First-principles data

Compound	Symmetry	Functional	ΔH$_{f}$ [eV per atom]
rhombohedral As$_{4}$Ga$_{5}$In$_{2}$P$_{3}$	R3m, rhombohedral	LDA	-0.30